Simulation summary

According to PBEsol on r2SCAN geometries, the CTB on (111) in cubic boron monoarsenide (F-43m) (twinned by rotation, not reflection, both in-plane axes shortened by 2%) has a potential energy offset for electrons across the fault, cation-face side minus anion-face side of -0.018 eV.
According to PBEsol on r2SCAN geometries, the intrinsic I_2 fault on the (0001) plane in hexagonal gallium mononitride (P63mc) (2% in-plane biaxial tension (strain)) has a potential energy offset for electrons across the fault, cation-face side minus anion-face side of -0.238 eV.